Computed values

We ran DFT-PBE on a neutral vacant Cs site in elpasolite Cs<sub>2</sub>NaYF<sub>6</sub> (30-atom supercell, referenced to the pure elements) and found that its formation enthalpy is 6.41 eV.
When a neutral Al antisite on the Ga site in Sc<sub>2</sub>GaAlO<sub>6</sub> (No. 146) (40-atom supercell, referenced to the pure elements) is calculated with DFT-PBEsol, the formation enthalpy is -2.84 eV.
We ran PBE+D3 on a neutral vacant Ga site (site 4 of 5) in InGa<sub>5</sub>As<sub>6</sub> (No. 1) (24-atom supercell, referenced to the pure elements) (remark: doubtful: it includes the strain energy of another functional's geometry) and found that its formation enthalpy is 2.89 eV.
We ran DFT (LDA) on a neutral Be-on-Si antisite in ZrBeSi (Cmcm) (under +0.75% of biaxial strain in the (10-10) plane (on the ordered crystal's own axes), 24-atom cell, from the pure elements) and found that its formation enthalpy is 1.67 eV.
When a neutral vacant N site (site 2 of 8) in GeSi<sub>5</sub>N<sub>8</sub> (No. 6) (28-atom supercell, referenced to the pure elements) is calculated with DFT-r2SCAN, the formation enthalpy is 5.73 eV.
We ran r2SCAN+SOC on a neutral Zr self-interstitial in CuAl2-type Zr<sub>2</sub>Fe (in the zirconium-rich limit, using a cell of 24 atoms) (remark: doubtful: it includes the strain energy of another functional's geometry) and found that its formation enthalpy is 3.57 eV.
When neutral N in an interstitial position in W (No. 229) (32-atom supercell, referenced to the pure elements) is calculated with DFT-PBEsol, the formation enthalpy is 1.18 eV.
We ran SevenNet-l3i5 (machine-learned potential) on a neutral vacant Mg site in MgAg<sub>2</sub>Cd (No. 225) (32-atom supercell, referenced to the pure elements) and found that its formation enthalpy is 1.12 eV.
When a neutral vacant Mo site (site 2 of 2) in WMoN<sub>2</sub> (No. 156) (32-atom supercell, referenced to the pure elements) is calculated with SevenNet-0 (machine-learned potential), the formation enthalpy is 0.82 eV.
We ran MACE-MPA-0 (machine-learned potential) on a neutral vacant N site (next to 3 Mo and 2 Zr) in ZrMoN<sub>2</sub> (No. 187) (32-atom supercell, referenced to the pure elements) and found that its formation enthalpy is 0.62 eV.
We ran SevenNet-0 (machine-learned potential) on a neutral vacant Ga site (site 1 of 2) in Ga<sub>2</sub>ScN<sub>3</sub> (No. 186) (48-atom supercell, referenced to the pure elements) and found that its formation enthalpy is 6.22 eV.
When a neutral vacant Mg site (site 3 of 4) in MgZnO<sub>2</sub> (No. 8) (32-atom supercell, referenced to the pure elements) is calculated with DFT-PBE, the formation enthalpy is 7.89 eV.
When a neutral Ni antisite on the Al site (next to 6 Al, 2 Rh and 6 Ru) in Ru<sub>2</sub>RhNiAl<sub>4</sub> (No. 25) (32-atom supercell, referenced to the pure elements) is calculated with DFT-r2SCAN, the formation enthalpy is 2.35 eV.
When neutral H in an interstitial position in NbMoN<sub>2</sub> (No. 187) (36-atom supercell, referenced to the pure elements) is calculated with PET-OMat-S (machine-learned potential), the formation enthalpy is 1.57 eV.
We ran r2SCAN+rVV10 on a neutral Pd-on-Zn antisite (next to 8 Cd, 2 Pt and 2 Zn) in PdPtCd4Zn2 (Pmm2) (32-atom cell, from the pure elements) (remark: doubtful: it includes the strain energy of another functional's geometry) and found that its formation enthalpy is -0.88 eV.
We ran SevenNet-l3i5 (machine-learned potential) on a neutral Sc antisite on the Al site in ScAlO<sub>3</sub> (No. 155) (40-atom supercell, referenced to the pure elements) and found that its formation enthalpy is -1.32 eV.